Within r2SCAN with semicore states, a Ga atom (bonded to 5 O at 1.85 to 2.20 Å) in non-crystalline Ga-Zn oxide of metal composition Ga:Zn = 5:1 (defect-free, quenched sample 4) (remark: such values missed their lab check; a learned potential made the glass) is found to have a ⁷¹Ga quadrupolar coupling constant C_Q of 21.4 MHz.
A Ga atom (bonded to 4 O; 3.85 Å from the defect) at interstitial H (charge -1; as a hydroxyl; nearest metals Zn at 2.4 Å, Zn at 2.5 Å, Ga at 2.6 Å, Zn at 2.7 Å and Ga at 2.9 Å) in amorphous Ga-Zn oxide (Ga:Zn = 1:1) was studied in HSE06 on r2SCAN geometries (remark: such values missed their lab check; a learned potential made the glass; metals trap two of the electrons), where its ⁷¹Ga quadrupolar coupling constant C_Q equals 14.2 MHz.
Within HSE06 on r2SCAN geometries, a Ga atom (bonded to 4 O; to 5 O without the defect; 2.33 Å from the defect) at interstitial H (charge +1; as a hydroxyl; nearest metals Ga at 2.3 Å, Ga at 2.3 Å, Ga at 2.5 Å, Ga at 2.5 Å and Ga at 3.1 Å) in amorphous-phase Ga2O3 (remark: such values missed their lab check; a learned potential made the glass; the sign means little, as η is near 1) is found to have a ⁷¹Ga quadrupolar coupling constant C_Q of -16.2 MHz.
Within r²SCAN, a Ga atom (bonded to 5 O; 3.84 Å from the defect) at interstitial H (charge -1; as H on metal; nearest metals Ga at 1.6 Å, Ga at 1.9 Å, Ga at 2.6 Å, Ga at 2.9 Å and Ga at 3.0 Å) in amorphous In-Ga oxide (In:Ga = 1:5) (remark: such values missed their lab check; a learned potential made the glass; usually not the lowest form at this charge) is found to have a ⁷¹Ga quadrupolar coupling constant C_Q of 23.6 MHz and an electric-field-gradient (EFG) asymmetry η of 0.70.
Within LAK on r2SCAN geometries, a Ga atom (bonded to 4 O; 3.66 Å from the defect) at an O vacancy (charge 0; the missing O was bonded to 2 Ga and 1 Zn; nearest metals Ga at 1.4 Å, Ga at 1.5 Å, Zn at 2.1 Å, Zn at 3.1 Å and Ga at 3.1 Å) in non-crystalline Ga-Zn oxide of metal composition Ga:Zn = 2:1 (remark: such values missed their lab check; a learned potential made the glass) is found to have a ⁷¹Ga quadrupolar coupling constant C_Q of -13.0 MHz.
Within HSE06 on r2SCAN geometries, a Ga atom (bonded to 4 O; 2.56 Å from the defect) at an O vacancy holding one H (charge +1; as H on metal; the missing O was bonded to 1 In and 2 Ga; nearest metals Ga at 1.7 Å, In at 2.0 Å, Ga at 2.6 Å, Ga at 3.3 Å and In at 3.4 Å) in non-crystalline In-Ga oxide of metal composition In:Ga = 1:2 (remark: such values missed their lab check; a learned potential made the glass) is found to have a ⁷¹Ga quadrupolar coupling constant C_Q of 34.0 MHz.
A Ga atom (bonded to 5 O; 3.97 Å from the defect) at an O vacancy holding two H (charge +2; as one H on metal and a hydroxyl; the missing O was bonded to 2 Ga and 1 Zn; nearest metals Ga at 1.8 Å, Ga at 1.9 Å, Zn at 2.6 Å, Ga at 2.9 Å and Ga at 3.7 Å) in amorphous indium gallium zinc oxide with an atomic ratio of In:Ga:Zn = 1:4:1 was studied in LAK on r2SCAN geometries (remark: such values missed their lab check; a learned potential made the glass), where its ⁷¹Ga quadrupolar coupling constant C_Q equals -22.9 MHz.
A Ga atom (bonded to 5 O; 2.43 Å from the defect) at interstitial H (charge -1; as a hydroxyl; nearest metals Ga at 2.3 Å, Ga at 2.4 Å, In at 2.7 Å, In at 2.8 Å and In at 3.0 Å) in amorphous indium gallium zinc oxide with an atomic ratio of In:Ga:Zn = 2:3:1 was studied in HSE06 on r2SCAN geometries (remark: such values missed their lab check; a learned potential made the glass; metals trap two of the electrons, and in HSE06 such forms are almost never as stable as charge +1; includes a lasting rearrangement of the glass), where its ⁷¹Ga quadrupolar coupling constant C_Q equals -18.0 MHz.
Within HSE06 on r2SCAN geometries, a Ga atom (bonded to 5 O; 3.99 Å from the defect) at interstitial H (charge -1; as a hydroxyl; nearest metals Ga at 2.6 Å, In at 2.7 Å, In at 2.8 Å, In at 3.0 Å and In at 3.4 Å) in amorphous indium gallium zinc oxide with an atomic ratio of In:Ga:Zn = 3:2:1 (remark: such values missed their lab check; a learned potential made the glass; it may ionize in a larger cell; metals trap two of the electrons, and in HSE06 such forms are almost never as stable as charge +1) is found to have a ⁷¹Ga quadrupolar coupling constant C_Q of -11.4 MHz.